compound; symmetry; system; functional; remark; result
Al2AsSb; No. 115; at 4 GPa; AM05; -; atomic volume 24.9 Å³ per atom
AlCo4Mo; No. 216; -; PET-OMat-S (machine-learned potential); -; ΔHf -0.07 eV per atom
CN4TiV4; No. 156; on the lattice of W4TiCN4; PBE; -; computed bandgap energy 0.00 eV
Co2NiPtSi4; No. 6; -1.5% biaxial strain in the (001) plane; PBEsol; -; "unit cell dimension a 5.081 Å; unit-cell parameter b 3.283 Å; lattice parameter c 5.847 Å; density 8.240 g/cm3; avg. NN distance rNN 2.272 Å; d_min(Pt–first shell) 2.364 Å"
AlInSb2; No. 115; +0.5% uniaxial strain along [100]; PET-MAD-S 1.6 (machine-learned potential); -; atomic volume 32.2 Å³ per atom
Sb2SnTe4; -; isolated sheet; HSE06; -; computed Eg^dir 0.876 eV
AlCuRh; No. 156; at 9 GPa; MACE-MPA-0 (machine-learned potential); -; atomic volume 12.9 Å³ per atom
Bi5SbSeTe8; -; isolated sheet, -0.75% uniaxial strain along a shortest lattice vector; PBEsol; -; "unit cell dimension a 4.265 Å; unit-cell parameter b 22.43 Å; avg. NN distance rNN 3.036 Å; height difference Δz between the highest and lowest atoms 7.502 Å; d_min(Sb–first shell) 2.952 Å; longest Sb–neighbour distance in the first coordination sphere 3.150 Å"
O4ScTa; No. 30; -0.8% uniaxial strain along [001]; PBE; -; atomic volume 11.9 Å³ per atom
AsGa2Sb; No. 31; -; r2SCAN; -; atomic volume 25.7 Å³ per atom
HgS2Zn; No. 156; -0.8% biaxial strain in the (0001) plane; LDA; -; "total energy per atom referenced to zero strain 1.059 meV/atom; average in-plane stress (tensile positive) -0.887 GPa"
SSeSn; No. 10; +3% uniaxial strain along [001], other dimensions held; PBE+D3(BJ); doubtful; "average high-frequency dielectric constant 10.21; isotropically averaged refractive index n(λ → ∞) 3.196"
TaZr2NbSi4; Pmmm; -; PBE; -; electronic density of states near the Fermi level (within about 0.2 eV) 0.526 states/eV per atom
NbO4Sb; No. 65; at 4 GPa; PET-OMat-S (machine-learned potential); without LO-TO splitting; top zone-centre optical mode 627 cm-1
Al4GaInN6; No. 8; -; rSCAN; doubtful: it includes the strain energy of another functional's geometry; ΔHf -1.16 eV per atom
CHfSiV; No. 160; -; PET-OMat-S (machine-learned potential); -; atomic volume 13.6 Å³ per atom
AgAl3Cu; No. 160; -; EAM (force field); -; bulk modulus B0 101 GPa
Ge5N8Si; No. 166; -; r2SCAN; -; harmonic average of the effective mass of holes over crystal directions 0.770 m_0
Co2Ni4Pd; No. 166; +1.2% biaxial strain in the (0001) plane; PET-OMat-S (machine-learned potential); -; "total energy per atom referenced to zero strain 4.017 meV/atom; average in-plane stress (tensile positive) 4.512 GPa"
H3KNb; No. 221; -1% biaxial strain in the (111) plane; PBE; -; minimum optical phonon frequency ω_min at the Γ point (imaginary modes negative) 174.1 cm-1
Al4As2PSb; No. 25; +2% biaxial strain in the (001) plane; r2SCAN; -; "total energy per atom referenced to zero strain 6.470 meV/atom; average in-plane stress (tensile positive) 2.155 GPa"
BaCaO6Zr2; No. 44; +4.5% shear strain between [001] and [010]; PBEsol; -; "total energy per atom referenced to zero strain 7.243 meV/atom; shear stress τ 3.711 GPa"
HfTi2N3; I4/mmm; +0.75% biaxial strain in the (001) plane; PBE; -; strain perpendicular to the (001) plane -0.318 %
Zr2Ta5C7; C2/m; -0.8% uniaxial strain along [001]; PBEsol; -; "longest Zr–neighbour distance in the first coordination sphere 2.293 Å; average lateral strain 0.167 %"